First-principles data

Compound	Space group	Case	Method	Result
trigonal Mg3Be8Al6Ge2N16	No. 164	-	r2SCAN meta-GGA	formation energy -1.16 eV atom⁻¹
tetragonal ScAlTeO6	No. 102	-	r2SCAN+rVV10, averaged at 300 K	average hole effective mass 1.77 m0
La3Y3O8(NO3)2	P-1	-	HSE06 hybrid DFT	calculated bandgap 3.41 eV
trigonal Dy3CdO2(BH4)2Br4F	No. 143	-	r2SCAN+rVV10	density 5.44 g/cm3; decomposition energy ΔEd (compound minus competing phases) 68 meV per atom
triclinic TiGeF6	No. 1	-	evGW0 from r2SCAN	minimum vertical QP gap in eigenvalue-only self-consistent GW with fixed W (evGW0) 7.91 eV
cubic Rb3BiS3	No. 198	-	r2SCAN meta-GGA	formation energy -1.13 eV atom⁻¹
cubic Y4RhSe3	No. 217	-	r2SCAN meta-GGA	net magnetization 0.00 μB per atom
monoclinic NaCdAlP2	No. 10	(11-1) facet	r2SCAN meta-GGA	surface energy γ 0.47 J m⁻²
CoNiRhZn	F-43m	-	r2SCAN meta-GGA	formation energy -0.12 eV atom⁻¹
trigonal LiNb8O11	No. 164	-	r2SCAN meta-GGA	highest magnetic moment on any atom 0.74 μB; magnetic polarization J 0.00 T; magnitude of the spin polarisation of the Fermi-level density of states 0.00 %; FM stabilisation energy against the most favourable competing order -72 meV per magnetic atom
Ag5Ga6O12	P-3m1	-	r2SCAN meta-GGA	net magnetization 0.00 μB per atom
orthorhombic Cu2ThSe3	No. 63	-	HSE06 hybrid DFT	calculated minimum direct band gap 1.07 eV; calculated band gap including spin-orbit coupling 0.82 eV